[optB88-vdW//rev-vdW-DF2] cyclic adsorbate cyclo[CCH(O)CH2CHCHCH] on a Ru(10-11) slab (remark: the same calculation in rev-vdW-DF2 missed its lab check): E_f [H2O(g)/CH4(g)/H2(g) reference] = 4.75 eV